Formula; Symmetry; Method; Heat of formation [eV per atom]
Pb2Mg2SeSTe2; #6; GGA-PBEsol; -0.74